First-principles data

Formula, Space group, System, Functional, Result
NbTaC, P21/m, -, DFT (PBEsol), lowest optical phonon at the zone centre (negative if imaginary) 135.9 cm⁻¹; electron-phonon coupling constant λ 0.191; electrons' mean free path at 300 K 14.02 nm
EuAgTeF, P4/nmm, in the unit cell of EuAgSeF, HSE06 hybrid DFT, largest spin moment on one atom 6.852 μB